Simulation summary

amorphous InGaZnO4 of low density (5.53 g/cm³), O atom (bonded to 1 In, 1 Ga and 1 Zn; 2.38 Å from the defect) at an O vacancy holding one H (charge +1; as H on metal; the missing O was bonded to 3 In and 1 Ga; nearest metals Ga at 1.9 Å, In at 2.3 Å, In at 2.4 Å, In at 2.5 Å and In at 3.0 Å) / r2SCAN (remark: not checked against measurements; a learned potential made the glass; without the cell's charged background, about 0.2 eV higher per unit of positive charge; with the core hole its sign may differ) / initial-state O 1s binding-energy shift (relative to its element's mean in the defect-free film): -0.03 eV / initial-state O 1s binding-energy shift (relative to the same atom without the defect): 0.36 eV